DFT results

- Tl2CoMnO6 in P21/c: r²SCAN+U heat of formation -1.2 eV per atom
- rhombohedral La4Hf3O12 in R-3, temperature: 300: HSE06 lattice thermal conductivity along the most conductive direction at room temperature from the Boltzmann transport equation with HSE06 2.91 W m-1 K-1, mean lattice contribution to the thermal conductivity at room temperature with all elements monoisotopic (Boltzmann equation, HSE06) 2.64 W m-1 K-1, four-phonon scattering fraction for heat-carrying phonons at room temperature (BTE, HSE06) 18.6 %, phonon mean-free-path at a normalised accumulated thermal conductivity of 0.5 at room temperature (Peierls–Boltzmann equation, HSE06) 18.2 nm, κph(300 K) along a from HSE06 Boltzmann transport calculations 2.91 W m-1 K-1, b-axis lattice thermal conductivity at room temperature (HSE06, phonon BTE) 2.91 W m-1 K-1
- rhombohedral HfTi3RhIr3GeSb3 in R3m: r2SCAN average volume per atom 19 Å³/atom
- monoclinic Bi2O3 in C2/c: r²SCANh calculated minimum vertical gap between the valence and conduction bands 3.80 eV, density 9.11 g/cm3 [lab value: Bi2O3 (α (bismite), P21/c): density = 9.371 g/cm³ (X-ray); Bi2O3 (β, tetragonal, P-421c): band gap = 2.58 eV]
- tetragonal MgZnS2 in P-4m2, temperature: 300: Boltzmann equation in PET-MAD, on a structure that the potential relaxed and DFT didn't relative coherence contribution to the lattice thermal conductivity at room temperature (BTE, machine-learned potential) 0.33 %, relative contribution of four-phonon processes to the scattering of heat-carrying modes at room temperature, from the Boltzmann transport equation with a machine-learned potential 8.9 %, phonon mean free path at which the normalized cumulative κL reaches 0.5 (BTE with an MLFF, T = 300 K) 112.8 nm, phonon thermal conductivity along a at room temperature from the BTE with MLIP force constants 23.12 W m-1 K-1, lattice thermal conductivity along the b axis at room temperature from the Boltzmann transport equation with a machine-learning potential 23.12 W m-1 K-1, phonon thermal conductivity along the c axis at room temperature from the BTE with an ML potential 16.80 W m-1 K-1
- cubic HfZr3N4 in Pm-3m, (310) slab: r2SCAN surface energy per unit area 2.1 J/m^2
- orthorhombic NaMg2AlS4 in Pmn21: r²SCAN+rVV10 density 2.07 g/cm3, energy relative to competing phases 37 meV atom⁻¹, E_coh 4.12 eV per atom
- CaPtHf2O6 in Cmmm: r2SCAN bulk elastic modulus 185 GPa
- trigonal Mg2CdTe3 in P3m1: r²SCAN+rVV10 heat of formation -0.9 eV per atom
- tetragonal Ag2MgGeS4 in I-4: r2SCAN magnetization M 0.0 Bohr magnetons per atom
- tetragonal NdNi2Sb2 in I4/mmm, (103) slab, NSP calculation: r2SCAN E_vac − EF 4.0 eV
- spinel CdAl2O4 in Fd-3m, wavelength: 213, thickness: 1000, diameter: 30, bias: 2, gap: G0W0, bands: semilocal: a photodiode's simulation (drift-diffusion, with G0W0's gap and AMSET on r²SCAN's bands) photodiode 3 dB bandwidth 30.70 GHz, quantum efficiency under 213 nm illumination 100 %, bandwidth-efficiency product (BEP) 30.69 GHz, saturation photocurrent density 4740.5 A/cm²
- RbInTe2 in I4/mcm: HSE06 calculated minimum vertical gap between the valence and conduction bands 2.24 eV, calculated band gap including spin-orbit coupling 1.68 eV, density 5.01 g/cm3, energy relative to competing phases -53 meV atom⁻¹
- trigonal Fe4CoPd in P3m1: r2SCAN bulk elastic modulus 181 GPa
- tetragonal Ti2N2F in I4/mmm, double counting: following, bands: r2scan, kelvin: 600, wavelength: 633: r²SCAN+DMFT at 600 K with no U on the anions calculated paramagnetic-state gap in the dynamical mean-field theory calculation of optical properties 0.0 eV, DMFT-calculated visible light transmission (VLT) through a 10 nm layer 79 %
- BaBi2O6 in P-31m: r²SCAN+rVV10 density 6.96 g/cm3, energy relative to competing phases 8 meV atom⁻¹, E_coh 4.23 eV per atom